First-principles data

[PW6B95-D3(BJ)//ωB97X-D3(BJ)] precursor complex for gas-phase protolysis, ZnCl₂ + CH₃CH(CH₃)OH → Zn(CH₃CH(CH₃)O)Cl + HCl, singlet spin state (remark: not checked against measurements): ΔH(298 K) relative to separated reactants = -74.5 kJ mol⁻¹
[optB86b-vdW] 3-layer stack of H-MoTe2 in AbA BcB AbA stacking, stacking sequence read from the bottom up, capital letters denote anions (remark: not checked against measurements; sensitive to the choice of valence shells): interlayer E_bind (per interface) = 24.83 meV Å⁻²
[HSE06 ΔSCF on r2SCAN+rVV10 geometries] clean (10-10) surface of GaN, C atom (bonded to H, 2 C and Ru; C-C 1.42 to 1.52 Å, C-Ru 2.23 Å; one of 2 alike) of intact adsorbed RuCp2, surface coverage 1.01 nm⁻² (remark: its lab check passed, but had no case like this; partly dissociated, with a bond stretched by over 18%): C 1s binding energy (referenced to the vacuum level of the adsorbate-free surface, calibrated to one measured line) = 288.85 eV
[RPBE on r2SCAN geometries] hexagonal V₂AlC (P6₃/mmc), Al-site Ti (remark: not checked against measurements): Ti impurity formation energy, referenced to bulk Ti and bulk Al = 0.55 eV